DFT results

At the HISS level, a HfNb6Mo2(100) slab (space group C2/m) (9.8 Å film) (remark: doubtful: it includes the strain energy of another functional's geometry) shows a surface energy of 3.1 J/m².
At the r²SCAN level, Na substituting for Li in LiUO3 (space group R3c) (1 in 8) shows a net spin magnetization integrated over the cell of 8.001 Bohr magnetons and a max. atomic spin moment ms of 1.096 Bohr magnetons.
According to vdW-DF-cx, a Sb(Sn) center (site 1 of 2) in SnGe (space group P-4m2) (1 in 16) has a density of states N(E) averaged over approximately EF ± 0.4 eV of 0.168 states/eV per atom.
At the PBEsol+DMFT level, Ti2Fe4AlGa (space group Pmma) (remark: doubtful: the result may owe much to the strain of another method's geometry) shows a maximum long-time d-shell magnetic moment in the paramagnetic phase of 0.565 Bohr magnetons and a largest instantaneous d-shell magnetic moment of 1.825 Bohr magnetons.
According to PBEsol, Cu substituting for Zn in BaZnSn2 (space group C2/c) (1 in 8) has a substitutional energy of 0.0 eV.
According to PET-OMat-S (machine-learned potential), a neutral Sn(Si) center (site 1 of 3) in Sn3Si3CGe5 (space group Cm) (36-atom cell, from the pure elements) has an E_form of 0.4 eV.
At the r²SCAN+rVV10 level, a RbKMnF6(110) slab (space group F-43m) (11.8 Å film) (remark: doubtful: it includes the strain energy of another functional's geometry) shows a surface energy of 0.2 J/m².
According to r²SCAN, Y2Mn3FeGe4 (space group C222) (remark: doubtful: it includes the strain energy of another functional's geometry) has an E_form of -0.5 eV per atom.
According to vdW-DF-cx, a Sc2As(001) slab (space group P4/nmm) (22.3 Å film) has a density of states N(E) averaged over approximately EF ± 0.2 eV of 0.898 states/eV per atom.
At the r²SCAN level, a HgSbAs(11-20) slab (space group P3m1) (9.9 Å film) shows an ionisation energy of 4.6 eV.
According to WC, LiF2H (space group P63/mmc) has a calculated largest energy gap near the Fermi level of 8.280 eV and a calculated energy separation between the highest filled and lowest empty states of 8.280 eV.
At the HSE12+SOC level, a (001) film of AuAg4 (about 10 Å thick ({100} on the underlying cubic axes)) shows a density of states N(E) averaged over approximately EF ± 0.2 eV of 0.215 states/eV per atom.